Computed values

With r2SCAN, we obtain for the Agᵢ⁰ defect in 6H-perovskite Ru₂LaBa₃O₉ (30-atom simulation cell) a cell spin magnetic moment of 5 Bohr magnetons and a highest spin moment of any atom of 0.940 Bohr magnetons.

Calculations on the Sn₃TiSr (112̄0) surface in #194 (3.5-Å-thick slab) with r2SCAN yield a density of states within about 0.2 eV of the Fermi energy of 1.135 states/eV per atom.

With PBEsol, we obtain for the Zn(V) defect in yttrium orthovanadate in #141 (1/8 substitution) a substitution energy E_sub of 10.63 eV.

With r2SCAN, we obtain for the V(Co)⁰ defect in Al₃Co₂Ti in #123 (24-atom simulation cell) a density of states within about 0.4 eV of the Fermi energy of 0.573 states/eV per atom.

With HSE06, we obtain for the PdSrSb (112̄0) surface in #187 (9.1-Å-thick slab) (remark: doubtful: it includes the strain energy of another functional's geometry) a surface energy γ of 0.89 J/m^2.

Calculations on CoAl₃Mo₂Ti₆ in #65 with r2SCAN yield a mean atomic volume of 15.6 Å^3/atom.

Calculations on the ZnHg₄S₅ (1 0 0) surface in #119 (6.1-Å-thick slab) with LDA yield an IP of 5.71 eV.

With MACE-MPA-0 (machine-learned potential), we obtain for the (11-20) surface of SrPuO4 in R-3m (5.8 Å film) a surface energy γ of 0.67 J/m^2.

Calculations on the Pt(In)⁰ defect in InPt₃ in #194 (supercell size: 24 atoms, chemical potential limit: In-rich) with PBEsol yield a formation energy of 2.39 eV.

Calculations on the CdSr₂Sb₂ (0 1 0) surface in #36 (8.8-Å-thick slab) with HSE06 yield an IP of 3.24 eV.

With HSE06, we obtain for the VK₂Cl₃F (0 1 0) surface in #71 (4.9-Å-thick slab) (remark: not the ground state) a nearest-neighbor distance averaged over all atoms of 2.502 angstrom, a z_max − z_min of the slab's atomic positions of 3.385 angstrom and a closest atom–atom distance of 2.080 angstrom.

With HSE06, we obtain for Mn substituting for Cu in TiCu3 in P63/mmc (1 in 18) (remark: doubtful: this method may have relaxed the cell to another structure than the given one) a density of states within about 0.4 eV of the Fermi energy of 0.502 states/eV per atom.

Calculations on the Al₈Ti (0 0 1) surface in #139 (7.8-Å-thick slab) with GAM yield a density of states within about 0.2 eV of the Fermi energy of 0.631 states/eV per atom.

Calculations on the P(Te) defect (site 2 of 2) in ZnCd₅S₄Te₂ in #156 (1/8 substitution) with r2SCAN yield a substitution energy E_sub of 1.02 eV.

Calculations on the Au₄MnHf (1 0 1) surface in #123 (9.6-Å-thick slab) with HSE06 yield a net spin moment of 0.74 μB per atom.

With WC, we obtain for the Ta(Ca) defect in Al₄IrCaSi₂ in #123 (1/4 substitution) (remark: doubtful: it includes the strain energy of another functional's geometry) a substitution energy E_sub of 4.03 eV.

With HSE06, we obtain for the Te(Ge)⁰ defect in Ba₂GeTe₂F₂ in #115 (pure-element reservoirs, 28-atom supercell) (remark: doubtful: it includes the strain energy of another functional's geometry) a formation energy of 0.43 eV.

With PET-MAD-S 1.6 (machine-learned potential), we obtain for the Hᵢ⁰ defect in CuAg₂Mg in #119 (pure-element reservoirs, 36-atom supercell) a formation energy of 0.36 eV.

With r2SCAN+rVV10, we obtain for the Clᵢ⁰ defect in LiRbCl₂ in #129 (pure-element reservoirs, 32-atom supercell) (remark: doubtful: it includes the strain energy of another functional's geometry) a formation energy of 0.89 eV.

Calculations on the (001) surface of Bi2SSe2 in Pnma (5.8 Å film) with SevenNet-l3i5 (machine-learned potential) yield a surface energy γ of 0.19 J/m^2.

Calculations on GaNi₄Ta in #12 with PET-OMat-S (machine-learned potential) yield a mean atomic volume of 12.5 Å^3/atom.

Calculations on the Na(Li) defect in RhLi₂K₂O₄ in #12 (with 25% sodium) with optB88-vdW yield a cell spin magnetic moment of 2 Bohr magnetons and a highest spin moment of any atom of 0.564 Bohr magnetons.

With LDA, we obtain for Pb₂Ca₂Te₃S in #139 (remark: doubtful: it includes the strain energy of another functional's geometry) a formation energy per atom of -1.06 eV per atom.

Calculations on the (010) surface of Ag2In5Sn in Cm (4.8 Å film) with HSE06 yield a calculated E_gap of 0.00 eV.